We ran HSE06 on substitutional phosphorus on the sulfur site in orthorhombic Rb₂CoS₂ (Ibam) (dopant: P, 25%) (remark: not the ground state) and found that its net spin magnetisation per cell is 5 Bohr magnetons and its maximum site-projected spin moment is 2.119 Bohr magnetons.